DFT results

[HSE06 on r²SCAN geometries] amorphous InGaZnO4 (cooled at 3 K/ps), Ga atom (bonded to 5 O; 3.85 Å from the defect) at an O vacancy holding one H (charge -1; as H on metal; the missing O was bonded to 3 In; nearest metals In at 1.6 Å, In at 2.1 Å, In at 2.2 Å, Ga at 2.9 Å and Ga at 3.5 Å) (remark: such values missed their lab check; a learned potential made the glass; metals trap two of the electrons, and in HSE06 such forms are almost never as stable as charge +1): quadrupole coupling C_Q of ⁷¹Ga = 5.5 MHz
[LAK on r²SCAN geometries] am-Ga2O3, Ga atom (bonded to 5 O; 3.34 Å from the defect) at interstitial H (charge -1; as a hydroxyl; nearest metals Ga at 2.4 Å, Ga at 2.4 Å, Ga at 2.8 Å, Ga at 3.0 Å and Ga at 3.3 Å) (remark: such values missed their lab check; a learned potential made the glass; metals trap two of the electrons, and in HSE06 such forms are almost never as stable as charge +1; includes a lasting rearrangement of the glass): quadrupole coupling C_Q of ⁷¹Ga = -24.7 MHz